First-principles data

[GGA-PBEsol] Al2Co3V (P4/mmm), +1.2% uniaxial strain along [001] (remark: without LO-TO splitting): highest optical phonon frequency at Γ = 368 cm⁻¹
[SevenNet-0+D3(BJ) (machine-learned potential)] AsBaO6Rh (P312) (remark: without LO-TO splitting): highest optical phonon frequency at Γ = 626 cm⁻¹